crystal, case, method, remark, result
bare W(110), "reaction HfCl4 → HfCl3* + Cl* at a full inhibitor layer of 3-hexyne (bound by hexyne → C6H9* + ½ H2; 3.4 per nm²), 1.48 nm² cell", r2SCAN+rVV10, -, interatomic distance between the reacting hafnium and chlorine atoms at the transition state 3.20 Å; interatomic distance between the reacting chlorine and tungsten atoms at the transition state 2.49 Å
bare Cu(111), "reaction HfCl4 → HfCl3* + Cl* at a full inhibitor layer of hexafluoroacetylacetone (enol) (bound by Hhfac → C5HO2F6* + ½ H2; 2.7 per nm²), less one molecule per cell,, 1.48 nm² cell", r2SCAN+rVV10, "the inhibitors move aside, over an unknown barrier", interatomic distance between the reacting hafnium and chlorine atoms at the transition state 3.20 Å; interatomic distance between the reacting chlorine and copper atoms at the transition state 2.34 Å
bare Ru(0001) surface, "reaction HfCl4 → HfCl3* + Cl* at a full inhibitor layer of benzaldehyde (bound by benzaldehyde → C7H5O* + ½ H2; 2.5 per nm²), A = 1.57 nm² per cell", r2SCAN+rVV10, "the inhibitors move aside, over an unknown barrier", interatomic distance between the reacting hafnium and chlorine atoms at the transition state 3.23 Å; interatomic distance between the reacting chlorine and ruthenium atoms at the transition state 2.41 Å
bare NiAl(110) slab, "reaction HfCl4 → HfCl3* + Cl* at a full inhibitor layer of aniline (bound by aniline → C6H6N* + ½ H2; 4.3 per nm²), less one molecule per cell,, A = 0.92 nm² per cell", r2SCAN+rVV10, -, interatomic distance between the reacting hafnium and chlorine atoms at the transition state 3.27 Å; interatomic distance between the reacting chlorine and nickel atoms at the transition state 2.91 Å
clean C54-TiSi2(001) surface, "reaction HfCl4 → HfCl3* + Cl* at a full inhibitor layer of butanal (bound by butanal → C4H7O* + H*; 3.8 per nm²), less one molecule per cell,, A = 1.57 nm² per cell", r2SCAN+rVV10, "other bonds change too; the inhibitors move aside, over an unknown barrier; the slab has a lower form", interatomic distance between the reacting hafnium and chlorine atoms at the transition state 3.38 Å; interatomic distance between the reacting chlorine and titanium atoms at the transition state 2.31 Å